* low-density amorphous structure of InGaZnO4 at 5.24 grams per cubic centimetre, O atom (bonded to 1 In and 2 Ga; to 2 In and 2 Ga without the defect; 2.92 Å from the defect) at an O vacancy holding two H (charge +2; as one H on metal and a hydroxyl; the missing O was bonded to 2 In and 2 Zn; nearest metals Zn at 1.9 Å, Zn at 2.0 Å, In at 2.3 Å, In at 2.7 Å and Ga at 3.5 Å): HSE06 on r2SCAN geometries (remark: such values missed their lab check; a learned potential made the glass) quadrupole coupling C_Q of ¹⁷O -2.57 MHz
* a-In–Ga–Zn–O with cation ratio In:Ga:Zn = 1:4:1, O atom (bonded to 1 In and 2 Ga; 3.10 Å from the defect) at an O vacancy (charge 0; the missing O was bonded to 3 Ga; nearest metals Ga at 1.5 Å, Ga at 1.7 Å, Ga at 2.3 Å, Ga at 3.1 Å and Zn at 3.1 Å): LAK on r2SCAN geometries (remark: such values missed their lab check; a learned potential made the glass) quadrupole coupling C_Q of ¹⁷O 5.36 MHz
* In-Ga-O in the amorphous phase (In:Ga at. ratio 1:5), O atom (bonded to 1 In and 2 Ga at 1.85 to 2.11 Å) (the lower in coupling of 2 such), pristine, quenched model 2: r2SCAN with semicore states (remark: such values missed their lab check; a learned potential made the glass) quadrupole coupling C_Q of ¹⁷O 5.00 MHz
* amorphous Ga-Zn oxide (Ga:Zn = 5:1), O atom (bonded to 2 Ga and 1 Zn; 2.36 Å from the defect) at an O vacancy (charge +2; the missing O was bonded to 3 Ga and 1 Zn; nearest metals Ga at 1.9 Å, Zn at 2.4 Å, Ga at 2.4 Å, Ga at 2.5 Å and Ga at 3.2 Å): HSE06 on r2SCAN geometries (remark: such values missed their lab check; a learned potential made the glass) quadrupole coupling C_Q of ¹⁷O 5.26 MHz